How well do first-principles methods describe Sr-gehlenite (Sr2Al2SiO7) (P-421m)?

Formation energy
- calculated, DFT (r2SCAN): -3.299 eV/atom
- calculated, r2SCAN+rVV10: -3.344 eV/atom
- lab: -941.83 kcal/mol, or -3.4035 eV/atom (formation enthalpy, 298 K)

Band gap
- calculated, PBE0: 6.74 eV
- calculated, r2SCAN+rVV10: 4.93 eV
- calculated, hybrid DFT (HSE06): 6.00 eV
- calculated, DFT (r2SCAN): 4.97 eV
- lab: 5.72 eV (optical gap, tetragonal, powder, host absorption edge, undoped, diffuse reflectance)